Computed values

Mg-Zn compound Mg$_{2}$Zn in P$\bar{6}$2m, hexagonal
functional: r²SCAN
CIELAB lightness L*: 94
a* coordinate in CIELAB color space: 0.00
b* coordinate in CIELAB colour space: 0.00
chroma (C*$_{ab}$): 0.00